Within an independent-particle absorption spectrum (r²SCAN, shifted to HSE06's gap), Cs1 H1 Nb2 O5 (Pna2_1) (gap: HSE06, wavelength: 589, thickness: 500) is found to have a calculated optical absorption edge minus bandgap of 0.21 eV, a refractive index n (λ = 589 nm) of 2.19 and an optical birefringence at 589 nm of 0.052.
Within an independent-particle absorption spectrum (r²SCAN, shifted to G0W0's gap), Li2 O4 Si1 Tl2 (C2) (gap: G0W0, wavelength: 589, thickness: 500) is found to have a calculated optical absorption edge minus bandgap of 0.42 eV, a refractive index n (λ = 589 nm) of 1.97 and an optical birefringence at 589 nm of 0.099.
Within an independent-particle absorption spectrum (r²SCAN, shifted to HSE06's gap), Rb2TiO3 (rubidium metatitanate) (Cmcm) (gap: HSE06, wavelength: 589, thickness: 500) is found to have a calculated optical absorption edge minus bandgap of 0.03 eV, a refractive index n (λ = 589 nm) of 1.83 and an optical birefringence at 589 nm of 0.064.
Ga3 Ir1 S2 Se1 (Cm) (gap: HSE06, wavelength: 589, thickness: 500) was studied in an independent-particle absorption spectrum (r²SCAN+rVV10, shifted to HSE06's gap), where its calculated optical absorption edge minus bandgap equals 0.35 eV, its variation of the optical absorption onset with polarisation equals 0.05 eV, its abs. coeff. (589 nm) equals 0.00 per μm and its maximum theoretical power conversion efficiency (PCE) of a solar absorber layer 500 nm thick equals 7.0 %.
Within an independent-particle absorption spectrum (r²SCAN, shifted to G0W0's gap), Ge2TeSe (R3m) (gap: G0W0, wavelength: 1064, thickness: 500) is found to have a calculated optical absorption edge minus bandgap of 0.54 eV, a variation of the optical absorption onset with polarisation of 0.00 eV, an abs. coeff. (1064 nm) of 10.95 per μm, a maximum theoretical power conversion efficiency (PCE) of a solar absorber layer 500 nm thick of 12.7 %, a refractive index n (λ = 1064 nm) of 5.49 and an optical birefringence at 1064 nm of 2.076.
Within an independent-particle absorption spectrum (r²SCAN, shifted to HSE06's gap), antifluorite lithium sulfide (gap: HSE06, wavelength: 589, thickness: 500) is found to have a calculated optical absorption edge minus bandgap of 1.02 eV, a variation of the optical absorption onset with polarisation of 0.00 eV, an abs. coeff. (589 nm) of 0.00 per μm, a maximum theoretical power conversion efficiency (PCE) of a solar absorber layer 500 nm thick of 0.0 %, a refractive index n (λ = 589 nm) of 1.99 and an optical birefringence at 589 nm of 0.000.